| formula | symmetry | theory | V/N [A^3/atom] |
|---|---|---|---|
| CaGaNO | Pca2₁, #29 | r²SCAN | 14.0 |